First-principles data

* Cs2ThUTe6 (Fm-3m): r2SCAN+rVV10 volume 43 A^3/atom
* KCaCo4As4 (P4/mmm): r²SCAN volume 18 A^3/atom